Calculated properties

[LDA] ordered HfS₀.₇₅Se₀.₇₅Te₀.₅ (P3m1, #156), neutral Hf monovacancy (site 1 of 4), 36-atom supercell, referenced to the pure elements (remark: doubtful: it includes the strain energy of another functional's geometry): defect formation energy = 7.30 eV
[r²SCAN] intermetallic NbMoCo₄ (P6̄m2, #187), neutral Nb monovacancy, 36-atom supercell, referenced to the pure elements (remark: doubtful: the cells may be in different spin or electronic states, so their differences needn't come from the stated change): defect formation energy = -1.24 eV
[GGA-PBEsol] intermetallic FeCoNi₂ (P4/mmm, #123), neutral Fe-on-Co antisite, 32-atom supercell, referenced to the pure elements: defect formation energy = 0.03 eV
[optB86b-vdW] ordered PbSe₀.₆Te₀.₄ (Immm, #71), neutral Pb monovacancy (site 3 of 3), 30-atom supercell, referenced to the pure elements (remark: doubtful: it includes the strain energy of another functional's geometry): defect formation energy = 2.15 eV
[GGA-PBEsol] Ti2NbSn (P4/mmm), neutral Nb vacancy, 32-atom cell, from the pure elements: defect formation energy = 1.83 eV
[GGA-PBEsol] Nb14VSn (P4/mmm), neutral Nb vacancy (site 1 of 5), 32-atom cell, from the pure elements: defect formation energy = 2.45 eV
[r²SCAN] ordered SnSi₂.₅Ge₂.₅C (P1, #1), neutral C monovacancy (next to 3 Si and 1 Sn), 28-atom supercell, referenced to the pure elements: defect formation energy = -0.97 eV
[PET-OMat-S (machine-learned potential)] InAl5Sb6 (P3m1), neutral Al interstitial, 48-atom cell, from the pure elements: defect formation energy = 1.79 eV
[HSE] intermetallic Pd₅Au₂Cu (Pbam, #55), neutral Pd monovacancy (site 1 of 3), 32-atom supercell, referenced to the pure elements (remark: doubtful: it includes the strain energy of another functional's geometry): defect formation energy = 1.34 eV
[rMS-RPBEl] Co4InSe8 (F-43m), neutral In-on-Co antisite, 26-atom cell, from the pure elements (remark: doubtful: it includes the strain energy of another functional's geometry): defect formation energy = 0.52 eV
[rVV10] SbTeI (C2/m, #12), neutral Sb-on-I antisite, 36-atom supercell, referenced to the pure elements: defect formation energy = 2.42 eV
[r²SCAN+D3(BJ)-ATM] Pd5SnGe (P4/mmm), neutral Pd vacancy (11-fold site), 28-atom cell, from the pure elements: defect formation energy = 1.52 eV
[r²SCAN] YScCu (I4mm), neutral Y-on-Cu antisite, 27-atom cell, from the pure elements: defect formation energy = 1.66 eV
[r²SCAN+D3(BJ)] Zr₆CN₂ (P3̄1m, #162), neutral N monovacancy, 27-atom supercell, referenced to the pure elements: defect formation energy = 4.56 eV
[r²SCAN+rVV10] YNi4Cu8 (C2/m), neutral H interstitial, 26-atom cell, from the pure elements: defect formation energy = 0.08 eV
[LAK] ordered BeSe₀.₅Te₀.₅ (P4̄m2, #115), neutral interstitial O atom, 32-atom supercell, referenced to the pure elements (remark: doubtful: it includes the strain energy of another functional's geometry): defect formation energy = -0.90 eV
[GGA-PBEsol] Zr4NbN4 (I4/m), neutral Zr-on-Nb antisite, 36-atom cell, from the pure elements: defect formation energy = -0.59 eV
[MS-B86bl] Sc₂Ti₂BiSb (scandium titanium bismuth antimonide) (I4mm, #107), neutral Sb-on-Ti antisite, 30-atom supercell, referenced to the pure elements (remark: doubtful: it includes the strain energy of another functional's geometry): defect formation energy = 0.58 eV
[r²SCAN+D3(BJ)] Zn3InAlSe6 (R3), neutral Se vacancy (next to 1 Al, 1 In and 1 Zn), 33-atom cell, from the pure elements: defect formation energy = 2.74 eV
[r²SCAN+SOC] intermetallic La₁₄AlSn (P4/mmm, #123), neutral La monovacancy (site 2 of 5), 32-atom supercell, referenced to the pure elements (remark: doubtful: it includes the strain energy of another functional's geometry): defect formation energy = 1.28 eV
[r²SCAN] kieserite-type H₂MnSeO₅, neutral Mn-on-Se antisite, 36-atom supercell, referenced to the pure elements (remark: not the ground state): defect formation energy = -2.75 eV
[GGA-PBEsol] BaMnFeAs₂ (barium manganese iron arsenide) (I4̄m2, #119), neutral As monovacancy, 25-atom supercell, referenced to the pure elements (remark: doubtful): defect formation energy = 3.19 eV
[r²SCAN] Sc₂Zr₂BiAs (scandium zirconium bismuth arsenide) (I4mm, #107), neutral Bi monovacancy, 30-atom supercell, referenced to the pure elements: defect formation energy = 3.68 eV
[r²SCAN] ordered AlP₀.₃₇₅As₀.₅Sb₀.₁₂₅ (Pm, #6), neutral P monovacancy (site 2 of 3), 64-atom supercell, referenced to the pure elements: defect formation energy = 4.28 eV